Computed values

Compound; System; Method; Remark; Result
gaseous HfMe4; name: tetramethylhafnium; ωB97X-D3(BJ); -; "stockholder (Hirshfeld) charge on Hf 0.80 e; Hirshfeld fragment charge per coordinated methyl group -0.20 e"
gaseous HfCl2(OiPr)⁻; singlet, anion of: dichloro(isopropoxo)hafnium; ωB97X-D3(BJ); -; "stockholder (Hirshfeld) charge on Hf 0.03 e; Hirshfeld charge on each Cl atom -0.36 e; Hirshfeld charge of the isopropoxy group -0.31 e"
gaseous HfCpH3⁻; doublet, anion of: (cyclopentadienyl)trihydridohafnium; ωB97X-D3(BJ); -; "stockholder (Hirshfeld) charge on Hf 0.21 e; Hirshfeld charge of the cyclopentadienyl ligand -0.44 e; least positive Hirshfeld partial charge on a single terminal hydrogen at the hafnium center -0.27 e; maximum partial charge (Hirshfeld) of any monatomic H ligand on the central Hf -0.25 e; Hirshfeld spin density on Hf 0.62; Hirshfeld spin population on the Cp ligand 0.32"
gaseous Hf(NMe2)3; name: tris(dimethylamido)hafnium; ωB97X-D3(BJ); -; "stockholder (Hirshfeld) charge on Hf 0.48 e; Hirshfeld fragment charge of each dimethylamide ligand -0.16 e; Hirshfeld spin density on Hf 0.91; spin population on each dimethylamido group from Hirshfeld partitioning 0.03"
gaseous HfEt⁻; triplet, anion of: ethylhafnium; ωB97X-D3(BJ); "more diffuse functions might bind the anion more; the ion is at best metastable"; "stockholder (Hirshfeld) charge on Hf -0.56 e; net Hirshfeld charge on the Et ligand -0.44 e; Hirshfeld spin density on Hf 1.93; Hirshfeld spin pop. on Et 0.07"
gaseous HfOF2⁻; doublet, anion of: difluorooxohafnium; ωB97X-D3(BJ); -; "stockholder (Hirshfeld) charge on Hf 0.33 e; stockholder (Hirshfeld) charge on O -0.62 e; Hirshfeld charge on each F atom -0.36 e; Hirshfeld spin density on Hf 0.97; Hirshfeld spin density on O 0.00; unpaired spin population on each fluorine from Hirshfeld analysis 0.01"
gaseous HfCl3(OCH2CF3)⁻; doublet, anion of: trichloro(2,2,2-trifluoroethoxo)hafnium; ωB97X-D3(BJ); -; "stockholder (Hirshfeld) charge on Hf 0.41 e; lowest Hirshfeld partial charge on any Cl atom -0.35 e; most positive chlorine Hirshfeld atomic charge -0.34 e; Hirshfeld charge on the 2,2,2-trifluoroethoxo ligand -0.38 e; Hirshfeld spin density on Hf 0.87; unpaired spin population on each chlorine from Hirshfeld analysis 0.03"
gaseous Hf(vinyl)Cl3⁺; doublet, cation of: trichloro(vinyl)hafnium; ωB97X-D3(BJ); -; "stockholder (Hirshfeld) charge on Hf 0.78 e; net Hirshfeld charge of the vinyl fragment 0.46 e; Hirshfeld charge on each Cl atom -0.08 e; Hirshfeld spin density on Hf 0.09; Hirshfeld α − β electron population of the CH=CH₂ ligand 0.88; unpaired spin population on each chlorine from Hirshfeld analysis 0.01"
gaseous Hf(OiPr)3⁻; singlet, anion of: triisopropoxohafnium; ωB97X-D3(BJ); -; "stockholder (Hirshfeld) charge on Hf 0.16 e; Hirshfeld charge on each isopropoxo ligand -0.38 e"
gaseous HfF4(NH3)⁻; doublet, in loosely held pieces, anion of: amminetetrafluorohafnium; ωB97X-D3(BJ); the ion is at best metastable; "stockholder (Hirshfeld) charge on Hf 0.48 e; lowest Hirshfeld partial charge on any F atom -0.36 e; most positive fluorine Hirshfeld atomic charge -0.34 e; Hirshfeld spin density on Hf 0.91; unpaired spin population on each fluorine from Hirshfeld analysis 0.02"
gaseous Hf(MeCp)Me(OMe)⁺; singlet, cation of: methoxo(methyl)(methylcyclopentadienyl)hafnium; ωB97X-D3(BJ); -; "stockholder (Hirshfeld) charge on Hf 0.96 e; total Hirshfeld charge of the CH₃C₅H₄ fragment 0.25 e; Hirshfeld charge on the CH₃ ligand -0.13 e; Hirshfeld charge on the methoxy ligand -0.08 e"
gaseous HfH(iPr)3; name: hydridotriisopropylhafnium; ωB97X-D3(BJ); -; "stockholder (Hirshfeld) charge on Hf 0.63 e; q_Hirshfeld(terminal H on central Hf) -0.21 e; least positive Hirshfeld charge on one isopropyl ligand -0.15 e; most positive Hirshfeld charge on one isopropyl ligand -0.13 e"
gaseous HfCp2Me; name: bis(cyclopentadienyl)(methyl)hafnium; ωB97X-D3(BJ); -; "stockholder (Hirshfeld) charge on Hf 0.42 e; least positive Hirshfeld charge on one cyclopentadienyl ligand -0.08 e; most positive Hirshfeld charge on one cyclopentadienyl ligand -0.07 e; Hirshfeld charge on the CH₃ ligand -0.27 e; Hirshfeld spin density on Hf 0.73; Hirshfeld spin population on each cyclopentadienyl ligand 0.13"
gaseous HfCl3(OtBu)⁻; doublet, anion of: (tert-butoxo)trichlorohafnium; ωB97X-D3(BJ); -; "stockholder (Hirshfeld) charge on Hf 0.40 e; Hirshfeld charge on each Cl atom -0.35 e; net charge on the t-BuO group from Hirshfeld population analysis -0.31 e; Hirshfeld spin density on Hf 0.85; unpaired spin population on each chlorine from Hirshfeld analysis 0.03; Hirshfeld spin density on the OtBu ligand 0.04"
gaseous HfCl3(OEt)⁻; doublet, anion of: trichloro(ethoxo)hafnium; ωB97X-D3(BJ); -; "stockholder (Hirshfeld) charge on Hf 0.40 e; lowest Hirshfeld partial charge on any Cl atom -0.37 e; most positive chlorine Hirshfeld atomic charge -0.35 e; Hirshfeld charge on the ethoxy ligand -0.32 e; Hirshfeld spin density on Hf 0.85; lowest integrated spin density on a single Cl atom (Hirshfeld partitioning) 0.03"
gaseous Hf(GeH3)Cl3; name: trichloro(germyl)hafnium; ωB97X-D3(BJ); -; "stockholder (Hirshfeld) charge on Hf 0.60 e; Hirshfeld charge on the germyl ligand -0.12 e; Hirshfeld charge on each Cl atom -0.16 e"